Simulation summary

Ti [P6_3/mmc], diffusion of interstitial iridium by PBEsol on r2SCAN geometries (remark: not checked against measurements) -> solution energy at the highest saddle point, relative to bulk Ir 0.65 eV